Computed values

## BaLa2PdO5 (space group P4/mbm, No. 127), iron-for-palladium substitution, on 1 of 4 sublattice sites
HSE results
ΔE_sub: -1.3 eV

## Ta5V5Ge6 (space group Amm2, No. 38), tin-for-germanium substitution (site 2 of 4), on 1 of 12 sublattice sites
OFR2 results
N(E) within ~0.4 eV of EF: 0.657 states/eV per atom

## V4Fe5Ga (space group P4/mmm, No. 123), (110) facet, 6.0 Å thick film
GGA-PBEsol results
surface energy σ: 2.6 J/m^2

## CaAl2O4 (space group P21/m), Hg substituting for Al (site 2 of 2), 1 in 16
rev-vdW-DF2 results
remark: doubtful: it includes the strain energy of another functional's geometry
ΔE_sub: 11.0 eV